Computed values

Calculations on LaCoZnGa2 (P4/mmm) with DFT-r2SCAN yield an unscreened Drude plasma energy of 1.53 eV, a lowest of the three principal unscreened plasma energies of 1.16 eV, a lowest bulk plasmon energy of 13.42 eV, a total solar absorptance of an opaque surface of 48 %, a visible transmittance T_vis at a film thickness of 10 nm of 24 % and a width of the energy range where the principal components of Re ε differ in sign of 0.00 eV.

With DFT-r2SCAN, we obtain for Sc4GeC2Bi (P-6m2) an unscreened Drude plasma energy of 4.58 eV, a lowest of the three principal unscreened plasma energies of 1.23 eV, a lowest bulk plasmon energy of 13.10 eV, a localized surface plasmon resonance quality factor −ε1/ε2 at 633 nm of 0.02, a total solar absorptance of an opaque surface of 47 % and a visible transmittance T_vis at a film thickness of 10 nm of 32 %.

With DFT-r2SCAN, we obtain for Ru₄Zn₃ (I4/mmm, No. 139) an unscreened Drude plasma energy of 3.79 eV, a lowest of the three principal unscreened plasma energies of 2.31 eV, a lowest bulk plasmon energy of 13.52 eV, a total solar absorptance of an opaque surface of 37 %, a visible transmittance T_vis at a film thickness of 10 nm of 9 % and a width of the energy range where the principal components of Re ε differ in sign of 0.00 eV.

Calculations on Ti₂RhPtAl₂ (P6̄m2, No. 187) with DFT-r2SCAN yield an unscreened Drude plasma energy of 3.58 eV, a lowest of the three principal unscreened plasma energies of 3.45 eV, a lowest bulk plasmon energy of 17.69 eV, a localized surface plasmon resonance quality factor −ε1/ε2 at 633 nm of 0.26, a total solar absorptance of an opaque surface of 38 % and a visible transmittance T_vis at a film thickness of 10 nm of 24 %.

With DFT-r2SCAN, we obtain for Sc2MgGeC (P4/mmm) an unscreened Drude plasma energy of 1.93 eV, a lowest of the three principal unscreened plasma energies of 1.80 eV, a lowest bulk plasmon energy of 8.24 eV, a total solar absorptance of an opaque surface of 53 %, a visible transmittance T_vis at a film thickness of 10 nm of 22 % and a width of the energy range where the principal components of Re ε differ in sign of 0.00 eV.

Calculations on Ta₅Ga₂Al (I4/mcm, No. 140) with DFT-r2SCAN yield an unscreened Drude plasma energy of 2.81 eV, a lowest of the three principal unscreened plasma energies of 2.07 eV, a lowest bulk plasmon energy of 20.13 eV, a total solar absorptance of an opaque surface of 45 %, a visible transmittance T_vis at a film thickness of 10 nm of 22 % and a width of the energy range where the principal components of Re ε differ in sign of 0.00 eV.

Calculations on Mn2CuAl (P4mm) with DFT-r2SCAN yield an unscreened Drude plasma energy of 4.09 eV, a lowest of the three principal unscreened plasma energies of 3.48 eV, a lowest bulk plasmon energy of 15.80 eV, a total solar absorptance of an opaque surface of 43 %, a visible transmittance T_vis at a film thickness of 10 nm of 27 % and a width of the energy range where the principal components of Re ε differ in sign of 0.00 eV.

Calculations on Ba₂CeFeO₆ (Fm3̄m, No. 225) with r2SCAN+U yield an unscreened Drude plasma energy of 2.13 eV, a lowest bulk plasmon energy of 1.03 eV, a width of the transparent region above the plasmon frequency of 0.01 eV, a total solar absorptance of an opaque surface of 78 %, a visible transmittance T_vis at a film thickness of 10 nm of 84 % and an average imaginary part of the interband relative permittivity (800–2500 nm) of 1.8.

With DFT-r2SCAN, we obtain for Zr₂TiNi (P4mm, No. 99) an unscreened Drude plasma energy of 3.45 eV, a lowest of the three principal unscreened plasma energies of 2.99 eV, a lowest bulk plasmon energy of 16.39 eV, a localized surface plasmon resonance quality factor −ε1/ε2 at 633 nm of 0.43, a total solar absorptance of an opaque surface of 35 % and a visible transmittance T_vis at a film thickness of 10 nm of 22 %.

With DFT-r2SCAN, we obtain for Mg₅In₈Sn (I4̄, No. 82) an unscreened Drude plasma energy of 3.82 eV, a lowest of the three principal unscreened plasma energies of 3.72 eV, a lowest bulk plasmon energy of 11.38 eV, a localized surface plasmon resonance quality factor −ε1/ε2 at 633 nm of 1.1, a total solar absorptance of an opaque surface of 20 % and a visible transmittance T_vis at a film thickness of 10 nm of 14 %.

With DFT-r2SCAN, we obtain for Ca₂PtAg (P2₁/m, No. 11) an unscreened Drude plasma energy of 3.98 eV, a lowest of the three principal unscreened plasma energies of 3.32 eV, a lowest bulk plasmon energy of 8.97 eV, a localized surface plasmon resonance quality factor −ε1/ε2 at 633 nm of 0.22, a total solar absorptance of an opaque surface of 46 % and a visible transmittance T_vis at a film thickness of 10 nm of 35 %.

Calculations on Sc₃CoRu₂Sn₃ (P6̄2m, No. 189) with DFT-r2SCAN yield an unscreened Drude plasma energy of 3.39 eV, a lowest of the three principal unscreened plasma energies of 2.63 eV, a lowest bulk plasmon energy of 16.01 eV, a total solar absorptance of an opaque surface of 48 %, a visible transmittance T_vis at a film thickness of 10 nm of 24 % and a width of the energy range where the principal components of Re ε differ in sign of 0.00 eV.

Calculations on Sr2Pd3CuSn4 (P-4m2) with DFT-r2SCAN yield an unscreened Drude plasma energy of 4.88 eV, a lowest of the three principal unscreened plasma energies of 3.44 eV, a lowest bulk plasmon energy of 11.94 eV, a localized surface plasmon resonance quality factor −ε1/ε2 at 633 nm of 1.1, a total solar absorptance of an opaque surface of 34 % and a visible transmittance T_vis at a film thickness of 10 nm of 45 %.

With DFT-r2SCAN, we obtain for Ca2PdGe (Amm2) an unscreened Drude plasma energy of 3.51 eV, a lowest of the three principal unscreened plasma energies of 2.08 eV, a lowest bulk plasmon energy of 6.65 eV, a localized surface plasmon resonance quality factor −ε1/ε2 at 633 nm of 0.07, a total solar absorptance of an opaque surface of 53 % and a visible transmittance T_vis at a film thickness of 10 nm of 40 %.

With DFT-r2SCAN, we obtain for Y₂TaRh₄Ge₃ (P4̄m2, No. 115) an unscreened Drude plasma energy of 2.42 eV, a lowest of the three principal unscreened plasma energies of 1.39 eV, a lowest bulk plasmon energy of 16.67 eV, a total solar absorptance of an opaque surface of 48 %, a visible transmittance T_vis at a film thickness of 10 nm of 28 % and a width of the energy range where the principal components of Re ε differ in sign of 0.00 eV.

Calculations on Tb₃Cu₄Ge₄ (Immm, No. 71) with DFT-r2SCAN yield an unscreened Drude plasma energy of 3.20 eV, a lowest of the three principal unscreened plasma energies of 2.54 eV, a lowest bulk plasmon energy of 15.79 eV, a total solar absorptance of an opaque surface of 51 %, a visible transmittance T_vis at a film thickness of 10 nm of 28 % and a width of the energy range where the principal components of Re ε differ in sign of 0.00 eV.